r²SCAN ΔSCF predicts that an interstitial Co atom in 4H-SiC (4H polytype, charge -1, atom: Si with 4 C at 1.88 to 1.95 Å and 1 Co at 2.22 Å, 2.2 Å from the defect) (remark: such values missed their lab check; the frozen core may make Si's shifts 10 to 20% too large) has a ΔE$_{B}$(Si 2p) relative to the same site in the perfect lattice of -0.55 eV, a Si 2p core-level binding energy shift relative to the average over Si sites in the perfect crystal of -0.53 eV, an initial-state contribution to the Si 2p core-level shift relative to the same site in the perfect crystal of -0.42 eV and a screening contribution to the Si 2p binding-energy shift with respect to the corresponding site in the pristine crystal of -0.13 eV.
HSE06 ΔSCF on r²SCAN+rVV10 geometries gives a surface Ga atom (bonded to 3 N, and to F of the adsorbate; 0.2 Å below the adsorbate-free surface's top heavy atom) beside reacted hexafluoroacetylacetone (enol) (split into C5HF6O2 (on Ga and N) and H (on N)) on clean (10$\bar{1}$0) surface of GaN (surface coverage 1.01 nm⁻²) (remark: its lab check passed, but had no case like this; other products may be lower) a Ga 2p3/2 BE shift from the substrate signal of 1.47 eV.
r²SCAN predicts that wurtzite AlN:Y with 16.7% cation substitution and Y columns running along the c axis (zero stress, Al$_{40}$Y$_{8}$N$_{48}$ supercell, homogeneous polarization switching via the layered hexagonal phase) (remark: the same calculation in r2SCAN+rVV10 missed its lab check; real films switch at far lower fields) has an intrinsic coercive field for forward switching, from the steepest slope of the energy path of 34.3 MV/cm and an E$_{c}$,int from the path's maximum slope, backward direction of 34.3 MV/cm.
r²SCAN predicts that substitutional Hg on the Al site in alpha-Al$_{2}$O$_{3}$ [R$\bar{3}$c, no. 167] (net magnetization 1 μB (q = -2), 0 μB (q = -3)) has a total mass-weighted distortion ΔQ (-2/-3) of 2.38 amu^½ Å and a maximum atomic displacement between charge states -2 and -3 of 0.14 Å.
r²SCAN predicts that an extra Fe atom in fluorosilicate glass (SiOF) with 7% F (charge 0, mean over cells' lowest sites) (remark: not checked against measurements; the glass is a bond-switching model) has a solution energy referenced to bulk Fe of 3.51 eV and an E$_{sol}$ vs. isolated Fe atom of -1.12 eV.
PBEsol on HSE06 geometries predicts that Ca on Zr's site next to N on O's site in monoclinic ZrO2 [P21/c] (charge +2, spin 1/2, on the O site with 3 Zr at a mean 2.09 Å, about C1 symmetry, nucleus: Ca with 6 O at 2.17 to 2.37 Å and 1 N at 2.94 Å, part of the defect, 2.94 Å from the atom with the most spin) (remark: the isotropic part lacks core polarization) has a ⁴³Ca Fermi contact coupling of 0.51 MHz and an anisotropic ⁴³Ca hyperfine constant b (A∥ = a + 2b) of -0.16 MHz.
ωB97M-V/C-PCM//B3LYP-D4 predicts that the aqueous cleavage of the Ti-O bond of TiF3-OSi(OH)3 (a cluster model of a silicate of Ti) by H2O2 (keeping its O-O bond) (3 further explicit waters, etchant at 1 mol/L, a path on which the metal first binds the new group) (remark: this method missed its lab check; includes the metal's uptake of water; the metal may hold too few waters; forms with a further bridge, which can be much lower, were left out) has a relative Gibbs energy of the pre-reactive complex (25 °C, separated reactants as zero) of -47.3 kJ mol⁻¹, a Gibbs free energy of the first transition state (Ti-O bond formation) relative to the separated reactants at 25 °C of -14.3 kJ mol⁻¹, a ΔG(INT1) at 25 °C relative to separated reactants (scissile bond intact, incoming non-water ligand coordinated to the metal) of -45.2 kJ mol⁻¹, a Gibbs free energy change at 25 °C from the separated reactants to the second intermediate, with the bond intact and a new non-water ligand on the metal center of -0.3 kJ mol⁻¹, a third-intermediate free energy relative to infinitely separated reactants (non-water ligand added to the metal, bond still intact, T = 25 °C) of -41.1 kJ mol⁻¹ and a fourth-intermediate Gibbs energy measured from the separated reactants, with the bond whole and a new group other than water on the metal, 25 °C of -14.3 kJ mol⁻¹.
r²SCAN with HSE06 band edges + a polaron self-interaction correction gives interstitial N in MgZnO2 [Pmc21] (an ordered alloy) (remark: a lower state may be missing; a charge may not be stable; the host's gap may be too narrow) a (+/2+) defect level above the top of the valence band of 0.65 eV and a (+/2+) defect level below the bottom of the conduction band of 3.21 eV.
r²SCAN with half a core hole gives an O atom (neighbours Ga at 1.78 Å (which has 4 O), Ga at 1.85 Å (5 O), Ga at 2.03 Å (5 O)) in amorphous oxide of In and Ga in the atomic ratio 1:5 (defect-free, melt-quenched sample 3, broadened by 1 eV, energy scale aligned to the experimental peak of ZnO) (remark: not checked against measurements; a learned potential made the glass) an O K-edge XANES peak height (absolute cross section, peak 1 of 4) of 1.05 Mb, an O K-edge absorption cross section at the 2nd of 4 peaks of 0.95 Mb, an O K-edge absorption cross section at the 3rd of 4 peaks of 0.98 Mb and an O K-edge XAS peak cross-section (peak 4 of 4) of 0.49 Mb.
r²SCAN+rVV10 gives a gain peak (mostly the Si-H stretch of SiH3 bonded to Si; the higher in wavenumber of 2 such) in the infrared difference spectrum (after less before, reacting groups only, field normal to the surface, 20 cm-1 line width) of the step SiH3CH3(g) → SiH3* + CH3* (at two bonded surface atoms (bare Si and bare Si)) on otherwise H-terminated Si(110) (cell covering 1.3 square nanometres) (remark: the product may have lower forms) a harmonic wavenumber of 2240 cm^-1.
binary-encounter-Bethe (BEB) theory on G0W0 levels//ωB97X-D3(BJ) gives gaseous SnI2 (name: tin diiodide) (remark: not checked against measurements) a Maxwellian EII rate coefficient at kT_e = 2 eV of 1.2e-15 m³/s, a Maxwellian EII rate coefficient at kT_e = 3 eV of 7.7e-15 m³/s, a Maxwellian EII rate coefficient at kT_e = 5 eV of 4e-14 m³/s and a Maxwellian EII rate coefficient at kT_e = 10 eV of 1.6e-13 m³/s.
RPBE predicts that Al3Sc [Pm-3m] (L12 structure, under a constant hydrostatic pressure of 4 GPa, in shear on (111) along [11-2], other stresses relaxed, stress and strain counted from the hydrostatic state) has a true shear stress at a shear strain of 1.4% of 1.11 GPa, a true shear stress at a shear strain of 3.5% of 2.67 GPa, a true shear stress at a shear strain of 7% of 4.79 GPa, a true shear stress at a shear strain of 10.5% of 6.09 GPa, a true shear stress at a shear strain of 14% of 6.40 GPa and a true shear stress at a shear strain of 17.5% of 6.75 GPa.
HSE06 gives substitutional Hf on the Si site adjacent to substitutional Hf on the Si site in alpha-quartz SiO$_{2}$ (charge -1, spin 1/2, about C1 symmetry, nucleus: O with 1 Si at 1.59 Å and 1 Hf at 1.95 Å, 1.95 Å from the atom with the most spin) a ¹⁷O isotropic hyperfine coupling constant of -17.8 MHz, a ¹⁷O anisotropic hfi parameter (A∥ − a)/2 of -1.85 MHz, a ¹⁷O quadrupolar coupling constant C$_{Q}$ of -2.74 MHz, an asymmetry parameter of the electric-field-gradient (EFG) tensor of 0.22, a Voronoi spin population of the atom of 0.018 electrons and a s-orbital spin population in the atom's PAW sphere of 0.002 electrons.
harmonic transition-state theory on rev-vdW-DF2 predicts that the elementary step RuH* + H* ⟶ Ru* + H$_{2}$* on Al/Ru-terminated RuAl(110) (remark: this method missed its lab check on barriers; the path's real top is probably higher; only an estimate, as no saddle converged) has a base-10 logarithm of the per-site forward rate constant in s⁻¹ at 200 °C and unit coverages of 2.2, a base-10 logarithm of the per-site forward rate constant in s⁻¹ at 300 °C and unit coverages of 4.1, a base-10 logarithm of the per-site forward rate constant in s⁻¹ at 400 °C and unit coverages of 5.4 and a log10 of the reverse rate coefficient in s⁻¹ per surface site at 300 °C, for unit coverages of the reacting species of 5.2.
DD-RSH-CAM gives substitutional Ba on the Ga site in corundum-type Ga$_{2}$O$_{3}$ (remark: this charge state isn't settled) a distance between Ba and its nearest neighbor O in the -1 charge state of 2.28 Å and a Ba off-site displacement, q = -1 of 0.56 Å.
r²SCAN gives an In atom (bonded to 5 O; to 6 O without the defect; 2.58 Å from the defect) at interstitial H (charge -1; as a hydroxyl; nearest metals Zn at 2.4 Å, In at 2.6 Å, Ga at 2.6 Å, In at 2.7 Å and In at 2.9 Å) in amorphous In-Ga-Zn oxide (In:Ga:Zn = 3:1:1) (remark: such values missed their lab check, which had only other elements; a learned potential made the glass; metals trap two of the electrons, and in HSE06 such forms are almost never as stable as charge +1; includes a lasting rearrangement of the glass) a C_Q (e²qQ/h) of ¹¹⁵In of 186 MHz and an EFG tensor asymmetry of 0.68.